{"compound": "SbB7P8", "space_group": "Pmm2", "method": "GFN1-xTB (tight binding)", "electronic density of states near the Fermi level (within about 0.4 eV) [states/eV per atom]": 0.176}
{"compound": "trigonal ordered CGe2.5Si2.5", "space_group": "P3m1, No. 156", "method": "DFT-PBEsol", "electronic density of states near the Fermi level (within about 0.4 eV) [states/eV per atom]": 0.135}
{"compound": "Au3Ag4In5", "space_group": "P3m1", "system": "+1% biaxial strain in the (0001) plane", "method": "DFT (LDA)", "electronic density of states near the Fermi level (within about 0.4 eV) [states/eV per atom]": 0.351}
{"compound": "L10 NiPd", "system": "ordered, space group P4/mmm, 67% unlike pairs", "method": "DFT-PBE", "electronic density of states near the Fermi level (within about 0.4 eV) [states/eV per atom]": 1.468, "spin polarization near the Fermi level [%]": -62.24, "maximum site-projected spin moment [μB]": 0.767}
{"compound": "rhombohedral TaNb5P6", "space_group": "R32, No. 155", "system": "3 GPa", "method": "DFT (r2SCAN)", "electronic density of states near the Fermi level (within about 0.4 eV) [states/eV per atom]": 0.245}
{"compound": "trigonal ordered W0.5Mo0.5N", "space_group": "P-3m1, No. 164", "system": "+3% (11-20) biaxial strain, out-of-plane dimension fixed", "method": "DFT-PBE", "electronic density of states near the Fermi level (within about 0.4 eV) [states/eV per atom]": 0.523, "ΔE vs. the undeformed cell [meV/atom]": 46.72, "mean in-plane stress σ_∥ (positive = tensile) [GPa]": 23.08}
{"compound": "NiAs-type CrSb", "method": "DFT-PBE", "electronic density of states near the Fermi level (within about 0.4 eV) [states/eV per atom]": 0.583, "spin polarization near the Fermi level [%]": 27.62, "maximum site-projected spin moment [μB]": 2.609, "lab value": "ordered moment 2.7 μB (hexagonal, for Cr, neutron diffraction)"}
{"compound": "tetragonal Sr2FeO3Cl", "space_group": "P4/nmm, No. 129", "system": "FM ordering", "method": "DFT (r2SCAN)", "remark": "doubtful", "electronic density of states near the Fermi level (within about 0.4 eV) [states/eV per atom]": 0.112, "spin polarization near the Fermi level [%]": -42.76}
{"compound": "orthorhombic ordered NbAs0.25P0.75", "space_group": "Pmm2, No. 25", "method": "rSCAN", "electronic density of states near the Fermi level (within about 0.4 eV) [states/eV per atom]": 0.223}
{"compound": "monoclinic ordered ScTaAl1.5Ga0.5Si2", "space_group": "C2, No. 5", "method": "DFT-PBE", "electronic density of states near the Fermi level (within about 0.4 eV) [states/eV per atom]": 0.654}
{"compound": "Ti2ZrNbGe2Si6", "space_group": "C222", "system": "+1.6% biaxial strain in the (010) plane, other dimensions held", "method": "PW91", "electronic density of states near the Fermi level (within about 0.4 eV) [states/eV per atom]": 0.302}
{"compound": "NbSSe", "space_group": "P-6m2", "system": "+1.5% uniaxial strain along [0001]", "method": "DFT (LDA)", "remark": "doubtful", "electronic density of states near the Fermi level (within about 0.4 eV) [states/eV per atom]": 0.701}
{"compound": "monoclinic Sn8C5Ge3", "space_group": "Pm, No. 6", "system": "10 GPa", "method": "DFT (r2SCAN)", "electronic density of states near the Fermi level (within about 0.4 eV) [states/eV per atom]": 0.282}
{"compound": "tetragonal PtTi", "space_group": "P4/mmm, No. 123", "method": "DFT-PBEsol", "electronic density of states near the Fermi level (within about 0.4 eV) [states/eV per atom]": 1.126}
{"compound": "monoclinic Ta2VNb3C6", "space_group": "C2/m, No. 12", "system": "(100)-plane biaxial strain: +2.25%", "method": "DFT-PBEsol", "electronic density of states near the Fermi level (within about 0.4 eV) [states/eV per atom]": 0.413, "ΔE vs. the undeformed cell [meV/atom]": 25.23, "mean in-plane stress σ_∥ (positive = tensile) [GPa]": 16.03}
{"compound": "monoclinic ordered NbAs0.5P0.5", "space_group": "Cm, No. 8", "system": "under uniaxial strain of +2% in the [001] direction, other dimensions fixed", "method": "DFT-PBEsol", "electronic density of states near the Fermi level (within about 0.4 eV) [states/eV per atom]": 0.278, "ΔE vs. the undeformed cell [meV/atom]": 6.011, "uniaxial stress (tension positive) [GPa]": 6.055}
{"compound": "Sr3Nb2S7", "space_group": "C2/m", "system": "at 1 GPa", "method": "optB88-vdW", "remark": "doubtful", "electronic density of states near the Fermi level (within about 0.4 eV) [states/eV per atom]": 0.273}
{"compound": "tetragonal Sc2PBr", "space_group": "P4/mmm, No. 123", "method": "DFT (LDA)", "remark": "doubtful", "electronic density of states near the Fermi level (within about 0.4 eV) [states/eV per atom]": 0.913}
{"compound": "Ta4WTiC6", "space_group": "C2/m", "method": "DFT (LDA)", "electronic density of states near the Fermi level (within about 0.4 eV) [states/eV per atom]": 0.334}
{"compound": "RbNb2O6", "space_group": "Fd-3m", "method": "PW91", "electronic density of states near the Fermi level (within about 0.4 eV) [states/eV per atom]": 0.554}
{"compound": "Hf2Zr3TiN6", "space_group": "Cm", "system": "+1.5% biaxial strain in the (001) plane, other dimensions held", "method": "DFT-PBE", "electronic density of states near the Fermi level (within about 0.4 eV) [states/eV per atom]": 0.358}
{"compound": "tetragonal BaSr2Ge3O9", "space_group": "P4/mmm, No. 123", "system": "in the unit cell of BaSr2Sn3O9", "method": "DFT (r2SCAN)", "electronic density of states near the Fermi level (within about 0.4 eV) [states/eV per atom]": 0.302}
{"compound": "hexagonal TaReB4", "space_group": "P-6m2, No. 187", "method": "DFT (LDA)", "electronic density of states near the Fermi level (within about 0.4 eV) [states/eV per atom]": 0.283}
{"compound": "hexagonal Ti4SiN3", "space_group": "P6_3/mmc, No. 194", "method": "DFT-PBEsol", "electronic density of states near the Fermi level (within about 0.4 eV) [states/eV per atom]": 0.434}